DFT results

tetragonal LiZn$_2$InO$_4$ in I$\bar{4}$2m, tetragonal was studied in HSE, where its computed E$_g$ (direct) equals 2.715 eV, its hole effective mass (harmonic mean over directions) equals 0.817 m_e, its G$_{VRH}$ equals 36.66 GPa, its modulus of elasticity (Hill average) equals 98.49 GPa, its elastic tensor component C$_{11}$ equals 120.7 GPa and its elastic tensor component C$_{12}$ equals 93.96 GPa.

Within optB88-vdW, orthorhombic Lu$_2$S$_2$Se in Immm, orthorhombic is found to have an E$_f$ of -2.1 eV atom⁻¹.

Within LAK, cubic WMo$_2$Cr in F$\bar{4}$3m, cubic (-2.25% biaxial strain in the (001) plane) is found to have a ΔE vs. the undeformed cell of 27.88 meV/atom and an average in-plane stress (σ$_{xx}$ + σ$_{yy}$)/2 (tensile > 0) of -13.21 GPa.

Within TPSS, V5Mo2 in I4/mmm (at 2.5 GPa) is found to have a density of states within about 0.2 eV of the Fermi energy of 1.204 states/eV per atom.

tetragonal AlB$_3$N$_4$ in P$\bar{4}$m2, tetragonal (-1.5% uniaxial strain along [110]) was studied in evGW0@r2SCAN, where its computed E$_g$ (direct) equals 5.228 eV.

Within GGA-PBEsol, monoclinic BaSr$_4$N$_2$S$_2$ in C2/m, monoclinic is found to have an electron effective mass m* of 0.30 m_e.

Within rVV10, TaV3S4Se4 in P3m1 is found to have an E$_f$ of -0.8 eV atom⁻¹.

Within GGA-PBEsol, tetragonal ordered Si$_{0.25}$Ge$_{0.75}$ in I$\bar{4}$2d, tetragonal is found to have an atomic volume of 22 Å^3/atom.